Simulation summary

With r2SCAN+D3(BJ)-ATM, we obtain for the (010) face of Ca₂SrTe₃ (Immm) (9.6 Å thick) a CBM depth below vacuum of 2.56 eV. With HSE06, we obtain for V_As[0] (site 2 of 3) in AlAs₃BGa (Cm) (supercell of 36 atoms) a calculated largest energy gap near the Fermi level of 0.714 eV and a calculated ε(lowest unoccupied) − ε(highest occupied) of 0.000 eV. With PBEsol, we obtain for Pt_Ga[0] (5-fold site) in Ga₃La₂Pt₄Zn (P4̄m2) (supercell of 30 atoms) a D(E) averaged from about 0.4 eV below to about 0.4 eV above E_F of 0.571 states/eV per atom. Calculations on Cd substituting for Ga in La2GaTe (Cmcm) (1 in 8) with r2SCAN+SOC (remark: doubtful: it includes the strain energy of another functional's geometry) yield a substitution energy E_sub of 0.85 eV. With r2SCAN, we obtain for Au_Cu (next to 2 Al, 6 Cu, 2 Ni and 2 Pt) in AlCu₅Ni₂Pt₂ (C2) (on 1 of 15 sublattice sites) a lattice parameter a of 4.474 Å, a length of lattice vector b of 13.10 Å, a unit-cell edge length c of 4.537 Å, an average distance from the dopant site to its 12 nearest neighbors of 2.665 Å and a ΔV_atom/V_atom of 1.681 %. With r2SCAN, we obtain for Oᵢ[0] in AuCa₆Pt₅ (Immm) (supercell of 24 atoms) a maximum atomic displacement in the host lattice of 0.698 Å. Calculations on the (100) face of CaGePt₂Si (P4/nmm) (10.6 Å thick) with HSE06 yield a D(E) averaged from about 0.2 eV below to about 0.2 eV above E_F of 0.289 states/eV per atom. Calculations on a (010) thin film of AsFrLi₂ (about 14 Å thick, orientation given in the ordered crystal's axes, with sodium in place of the outermost lithium) with HSEsol yield a calculated band gap E_g of 0.59 eV. Calculations on the (100) face of Au₂BiSn (Pmmn) (4.4 Å thick) with HSE06 yield a calculated band gap E_g of 0.00 eV. Calculations on Ga₃Ir₄V (C2/m) with LDA yield a D(E) averaged from about 0.4 eV below to about 0.4 eV above E_F of 0.507 states/eV per atom, a spin polarization ratio near the Fermi energy of 16.52 % and a largest atomic spin magnetic moment of 0.247 μB. With vdW-DF-cx, we obtain for V_C[0] (site 2 of 3) in C₃NNb₆ (R3) (vs. pure elements, 40 atoms/cell) (remark: doubtful: it includes the strain energy of another functional's geometry) a formation enthalpy of 1.72 eV. With HLE17, we obtain for V_Ti[0] in Al₂Nb₂Ti (P4/mbm) (supercell of 30 atoms) a D(E) averaged from about 0.4 eV below to about 0.4 eV above E_F of 0.871 states/eV per atom. With r2SCAN, we obtain for the (112̄0) face of Co₃Cu₂Ni (P6̄m2) (3.7 Å thick) a D(E) averaged from about 0.2 eV below to about 0.2 eV above E_F of 0.729 states/eV per atom and a largest atomic spin magnetic moment of 2.150 μB. With HSE06, we obtain for the (101) surface of Gd2CoAl4Ge2 (I4/mmm) (8.0 Å film) a WF of 3.93 eV. With rev-vdW-DF2, we obtain for Sn3GeSe4 (Cmc21) an E_form of -0.41 eV/atom. With HSE06, we obtain for the (112̄0) face of Cd₃S₃TeZn (R3m) (8.3 Å thick) a CBM depth below vacuum of 4.20 eV. With r2SCAN+rVV10, we obtain for Ga_Sn in Mg₃Pd₂RuSn₃ (P6̄2m) (on 1 of 9 sublattice sites) a D(E) averaged from about 0.4 eV below to about 0.4 eV above E_F of 0.388 states/eV per atom. With r2SCAN, we obtain for Ag_Ir in Ba₆IrPt₂ (R3̄) (on 1 of 4 sublattice sites) a substitution energy E_sub of -0.11 eV. With MACE-MPA-0 (machine-learned potential), we obtain for Si_Ge in GaGe₃Te₄Y₈ (R3̄m) (on 1 of 6 sublattice sites) a substitution energy E_sub of 0.38 eV. With HSE06, we obtain for Ti2MnRh2AuAl2 (P-4m2) an atomic volume of 14.1 Å³/atom. With PBEsol, we obtain for the (100) face of CuGe₂PtSr (I4̄m2) (8.6 Å thick) a D(E) averaged from about 0.2 eV below to about 0.2 eV above E_F of 0.451 states/eV per atom. Calculations on an ultrathin sheet of Ga₂MgTe₄ (R3̄m) (1-layer slab) with rVV10 yield a WF of 4.67 eV. With r2SCAN, we obtain for a neutral Zr vacancy (site 2 of 2) in Zr2TiNb3N6 (P3m1) (48-atom cell) a D(E) averaged from about 0.4 eV below to about 0.4 eV above E_F of 0.355 states/eV per atom. With PBEsol, we obtain for B1 indium monoarsenide a D(E) averaged from about 0.4 eV below to about 0.4 eV above E_F of 0.552 states/eV per atom.